DFT-r2SCAN run on DyRh3B2 (space group P6/mmm), (11-21) surface, ending in Rh over DyRh2B2 finished: work function = 4.2 eV
DFT-HSE06 run on Hg2GeO4 (space group Fddd), (111) surface, ending in Hg over O, from the bulk band edges finished: ionisation energy = 7.7 eV
r2SCAN with HSE06 band edges run on antiperovskite Mg3BiN, Mg self-interstitial, optimal growth conditions for forming the defect (remark: further charges may be stable) finished: E_form (E_F at midgap) = 4.25 eV
DFT-r2SCAN run on (0001)-oriented hexagonal YRu3B2 surface (space group P6/mmm, hexagonal), half a layer of YB2 termination above 3 Ru finished: surface energy = 2.7 J m-2
r2SCAN+U run on LaVxTi1−xO3 (x = 0.875) (space group Pnma, orthorhombic), randomly mixed alloy finished: formation energy per atom = -3.3 eV atom⁻¹
DFT-HSE06 run on α-quartz silicon dioxide (space group P3221, trigonal), K–Mg complex (K_i–Mg_Si) finished: total magnetisation (charge state 0) = 1 μB, total magnetisation (charge state -1) = 0 μB
r2SCAN+rVV10 with HSE06 band edges run on AgAuTeSe3 (space group P21/m), Te vacancy, in the growth that favours it most finished: energy of formation for net charge -2 with the electron chemical potential at the VBM = 2.46 eV, energy of formation for net charge -3 with the electron chemical potential at the VBM = 3.15 eV, energy of formation for net charge -4 with the electron chemical potential at the VBM = 3.89 eV
DFT-r2SCAN run on Li2Ti6O13 (space group C2/m), (010) surface, ending in Li2Ti6O13 over Li2Ti6O13 finished: surface energy = 0.7 J m-2